Calculated properties

We ran MACE-MPA-0+D3(BJ) (machine-learned potential) on Ca2GeSiN4 (I-4) and found that its formation energy is -1.14 eV per atom.
We ran r2SCAN on B3As2Sb (I-4m2) (+2% biaxial strain in the (001) plane) and found that its volume is 15.6 Å³ per atom.
When half-Heusler TiPtGe (+3% equibiaxial strain in (110)) is calculated with HSE06, the computed band gap is 1.31 eV.
When Sc3In3BN7 (R3m) is calculated with r2SCAN (remark: doubtful), the mean electronic relative permittivity is 9.780 and the long-wavelength refractive index (mean over directions) is 3.127.
When TiW6 (R-3m) is calculated with MACE-MPA-0 (machine-learned potential), the shear modulus (Hill average) is 132.1 GPa, the Young's modulus (Hill average) is 348.9 GPa, the elastic constant C11 is 493.9 GPa, the elastic constant C12 is 231.7 GPa, the elastic constant C13 is 243.6 GPa and the elastic constant C33 is 490.1 GPa.
When ZrSn2Se6 (C2/m) is calculated with rVV10, the volume is 26.9 Å³ per atom.
We ran OFR2 on LaAuZnGa2 (I-4m2) (constrained to the LaCuZnGa2 lattice) and found that its computed band gap is 0.00 eV.
When TiW5 (P-3m1) is calculated with HSE06, the volume is 15.7 Å³ per atom.
When Sc2HfO5 (C2/c) is calculated with PBEsol, the formation energy is -3.56 eV per atom.
We ran HSEsol on Ba2CrTeO6 (Fm-3m) and found that its density of states within about 0.2 eV of the Fermi level is 0.035 states/eV per atom, its spin polarisation near the Fermi level is -38.75 % and its largest spin moment on one atom is 2.879 μB.
When ordered Ga0.75Al0.25P0.25As0.75 (Pmm2) (uniaxially strained by -0.75% along [010]) is calculated with HSE06, the computed band gap is 1.91 eV.
When Ca3Zn (P-6m2) is calculated with MACE-MPA-0 (machine-learned potential) (remark: without LO-TO splitting), the highest zone-center phonon frequency is 151 cm⁻¹.
We ran r2SCAN on Ca2Rh3As (R-3m) and found that its density of states within about 0.2 eV of the Fermi level is 0.482 states/eV per atom.
We ran SevenNet-l3i5 (machine-learned potential) on SrMg2Si2 (I4/mmm) and found that its lowest optical phonon at the zone centre (negative if imaginary) is 93.64 cm⁻¹.
We ran HSE06+D3 on CdI2-type VI2 (P-3m1) (+1.5% uniaxial strain along [1-100]) and found that its volume is 33.6 Å³ per atom.
When Cd2Fe3Si (R-3m) (+1.6% biaxial strain in the (0001) plane) is calculated with SevenNet-0 (machine-learned potential), the volume is 14.8 Å³ per atom.
We ran PBEsol on B1 InP and found that its lattice constant a is 5.456 Å, its density is 5.962 g/cm³ and its mean distance to the nearest neighbour is 2.728 Å. When InP (zincblende, F-43m) is measured, the density is 4.78 g/cm³.
We ran r2SCAN on Ca2Pb3O8 (C2/m) (at a pressure of 5 GPa) and found that its lattice constant a is 11.34 Å, its lattice constant b is 6.548 Å, its lattice constant c is 5.483 Å, its density is 7.268 g/cm³, its mean distance to the nearest neighbour is 2.173 Å and its shortest distance from Ca to its first shell of neighbours is 2.289 Å.
We ran EAM (force field) on CoPt2Ni (P4/mmm) and found that its volume is 12.8 Å³ per atom.
We ran sX-LDA on ordered HgBe2S1.5Se1.5 (P3m1) and found that its computed smallest direct gap is 1.702 eV.
When PtF4 (Fdd2) is calculated with PBEsol, the lowest optical phonon at the zone centre (negative if imaginary) is 53.24 cm⁻¹, the mean electronic relative permittivity is 4.310 and the long-wavelength refractive index (mean over directions) is 2.076.
When TiAg (Pmma) (+1.2% biaxial strain in the (010) plane) is calculated with LAK, the density of states within about 0.2 eV of the Fermi level is 0.685 states/eV per atom, the mean Fermi velocity is 4.051 10⁵ m/s, the spin polarisation near the Fermi level is 0.06 % and the largest spin moment on one atom is 1.037 μB.
We ran r2SCAN+SOC on Mo4Si2CN (P-3m1) and found that its volume is 12.6 Å³ per atom.
We ran LDA on Ti4N (Pm-3m) and found that its density of states within about 0.2 eV of the Fermi level is 0.896 states/eV per atom.
When Zr5GeTa2C2 (I4/mmm) is calculated with r2SCAN (remark: doubtful: the cell and its end members may not have kept one structure), the energy of mixing from Zr3TaC and Ge3TaC in the Pm-3m structure is -69.77 meV/atom.
We ran r2SCAN on Sr2PdPtBi2 (Pc) and found that its lowest optical phonon at the zone centre (negative if imaginary) is 31.04 cm⁻¹.
When ScAu4 (I4/m) (uniaxially strained by +0.8% along [110]) is calculated with r2SCAN, the volume is 17.7 Å³ per atom.
When VTaRh6 (P4/mmm) is calculated with PBEsol, the formation energy is -0.50 eV per atom.
We ran SCAN+rVV10 on Y3PtZn3Si2 (P-62m) and found that its density of states within about 0.2 eV of the Fermi level is 0.389 states/eV per atom.
When InGeI2Br (Cm) is calculated with r2SCAN, the hole mass (harmonic mean over directions) is 0.654 m_e.
We ran MN15 on ScInN2 (I41/amd) (+1.5% biaxial strain in the (001) plane) and found that its computed smallest direct gap is 4.389 eV.
When ordered In0.5Al0.5P0.25Sb0.75 (P3m1) is calculated with PET-OMAD-S (machine-learned potential), the formation energy is -0.10 eV per atom.